First-principles data

At the rev-vdW-DF2 level, substitutional B on the S site in freestanding 1T-HfS2 monolayer (remark: depends on the cell's size; a lower bound, as the guest's own compounds aren't counted; not checked against measurements) shows a formation energy E_f of the neutral defect in the Hf-rich limit, relative to alpha-B of 2.87 eV and a formation energy E_f of the neutral defect in the S-rich limit, relative to alpha-B of 5.23 eV.
According to r²SCAN+rVV10, polar orthorhombic (Pca21) HfO2 with Ba on 3.12% of the cation sites and compensating vacancies on 1.56% of the O sites ((001) film at +3% biaxial strain, one quasi-random Hf31BaO63 cell, uniform polarization reversal with oxygen crossing the cation planes, through Pbcm) (remark: not checked against measurements) has a switching barrier E_b of 170.3 meV per formula unit, an E_reversed − E_initial (dopants fixed in place) of 0.0 meV per formula unit and a spontaneous polarisation along c, taken as half the switched charge of 72.5 μC/cm².
At the LAK on r²SCAN geometries level, an O atom (bonded to 2 In and 2 Zn at 1.98 to 2.13 Å) in amorphous oxide with a metal composition of In:Ga:Zn = 1:1:2 (pristine structure from quench run 2) (remark: such values missed their lab check; a learned potential made the glass; the sign means little, as η is near 1) shows an oxygen-17 quadrupolar coupling C_Q of -1.62 MHz.
According to HSE06, a substitutional yttrium impurity at the silicon site (YSi) in zinc-blende Si0.5Ge0.5 (ordered alloy, ground-state structure in each charge state) (remark: not checked against measurements) has a relaxation volume of the defect with charge -1, electron chemical potential at the VBM of 12.7 Å3, a relaxation volume of the defect with charge -1, electron chemical potential at the CBM of 15.5 Å3, a strain derivative of the defect formation energy, dE_f/dε, for biaxial tension in the (001) plane, q = -1, E_F at the VBM of -87 meV/%, a lowest slope of formation energy vs. tensile strain among defect orientations, uniaxial stress along [110], charge -1, Fermi level at the valence band maximum of -59 meV/% and a maximum strain derivative of the defect formation energy over orientations, uniaxial tension along [110], charge state -1, Fermi level at the VBM of -25 meV/%.
According to r²SCAN, an O atom (neighbours Ga at 1.75 Å (which has 3 O), Ga at 1.86 Å (4 O); 2.83 Å from the defect) at an O vacancy holding one H (charge +1; as H on metal; the missing O was bonded to 2 Ga and 1 Zn; nearest metals Ga at 1.9 Å, Zn at 1.9 Å, Ga at 2.4 Å, Ga at 3.7 Å and Zn at 3.9 Å) in amorphous In-Ga-Zn oxide (In:Ga:Zn = 1:3:2) (remark: not checked against measurements; a learned potential made the glass; without the cell's charged background, about 0.2 eV higher per unit of positive charge; with the core hole its sign may differ) has an O 1s binding energy shift in the initial-state approximation, relative to the O mean in the pristine film of 0.17 eV and a defect-induced initial-state shift in the O 1s binding energy of the same atom of 0.97 eV.
At the DD-PBE0 on HSE06 geometries level, Al on Ti's site in rutile TiO2 (P42/mnm) (charge 0, spin 1/2, about C1 symmetry, nucleus: O with 1 Al at 1.95 Å and 2 Ti at 2.16 to 2.17 Å, with the most spin) shows an a_iso(¹⁷O) of -41.8 MHz, a ¹⁷O anisotropic hfi parameter (A∥ − a)/2 of -122 MHz, a ¹⁷O quadrupole coupling constant of -13.0 MHz and a site spin magnetisation (Voronoi-cell integration) of 0.815 electrons.
At the rev-vdW-DF2 level, Mo(HF)(NH)F2 adsorbed on Mo/N-terminated β-Mo2N(001) (remark: this method missed its lab check; some starts fell apart, so it may be short-lived) shows a formation energy relative to Mo(s), HF(g), NH3(g) and H2(g) of -2.89 eV.
At the r²SCAN+rVV10 level, the reaction GaCl(g) → GaCl* (adsorption of a growth species) on GaP(001)-(2×2):H (one H on each dimer, 1.18 nm² cell) shows a shortest bond from the adsorbed Ga to the surface's P of 2.70 Å, a Hirshfeld charge of the adsorbed Ga atom of 0.17 e and a Hirshfeld charge of the adsorbed Cl atom of -0.25 e.